We ran EAM (force field) on FeCu2Al4 (space group I4/mmm) and found that its atomic volume is 15.4 Å³ per atom.
We ran DFT-PBEsol on CuGeP2 (space group Fdd2) and found that its atomic volume is 18.5 Å³ per atom.